DFT results

Calculations on the transition state of the gas-phase protolysis MoI4 + (CH3)3CNH2 → Mo((CH3)3CNH)I3 + HI (triplet path) with ωB97X-D3(BJ) yield a r(Mo–I) for the bond being broken of 4.08 Å, a Mo–I Mayer BO (bond being broken) of 0.10, a r(H–N) for the bond being broken of 1.37 Å, a H–N Mayer BO (bond being broken) of 0.28, a Mo-N distance (forming bond) of 1.98 Å and a Mayer bond order of the incipient Mo···N bond of 0.88.